ωB97M-V//ωB97X-D3(BJ) gives gaseous Mn(CO)5 (name: pentacarbonylmanganese) a Mn 3d share of the extra electron's orbital in the relaxed anion of 49 %, a C 2p share of the extra electron's orbital in the relaxed anion of 27 %, a O 2p share of the extra electron's orbital in the relaxed anion of 19 % and a root-mean-square radius of the extra electron's orbital in the relaxed anion of 1.7 Å. ωB97M-V//ωB97X-D3(BJ) predicts that gaseous Mn(allyl)2 (name: bis(allyl)manganese) (remark: a ground state's spin is unsure) has a Mn 3d share of the extra electron's orbital in the relaxed anion of 55 %, a C 2p share of the extra electron's orbital in the relaxed anion of 29 %, a Mn 4s share of the extra electron's orbital in the relaxed anion of 12 % and a root-mean-square radius of the extra electron's orbital in the relaxed anion of 1.8 Å. ωB97M-V//ωB97X-D3(BJ) gives gaseous MnH(CO) (name: carbonylhydridomanganese) (remark: spin-contaminated) a Mn 3d share of the extra electron's orbital in the relaxed anion of 49 %, a Mn 4s share of the extra electron's orbital in the relaxed anion of 44 %, a share of the extra electron's orbital in the relaxed anion that lies outside the free atoms' occupied shells of 6 % and a root-mean-square radius of the extra electron's orbital in the relaxed anion of 1.9 Å. ωB97M-V//ωB97X-D3(BJ) gives gaseous MnCl(CO)3 (name: tricarbonylchloromanganese) a Mn 3d share of the extra electron's orbital in the relaxed anion of 62 %, a C 2p share of the extra electron's orbital in the relaxed anion of 14 %, a C 2s share of the extra electron's orbital in the relaxed anion of 8 %, a O 2p share of the extra electron's orbital in the relaxed anion of 6 %, a Cl 3p share of the extra electron's orbital in the relaxed anion of 5 % and a share of the extra electron's orbital in the relaxed anion that lies outside the free atoms' occupied shells of 4 %. ωB97M-V//ωB97X-D3(BJ) predicts that gaseous MnH2 (name: manganese dihydride) has a Mn 3d share of the extra electron's orbital in the relaxed anion of 49 %, a Mn 4s share of the extra electron's orbital in the relaxed anion of 40 %, a share of the extra electron's orbital in the relaxed anion that lies outside the free atoms' occupied shells of 8 % and a root-mean-square radius of the extra electron's orbital in the relaxed anion of 2.1 Å.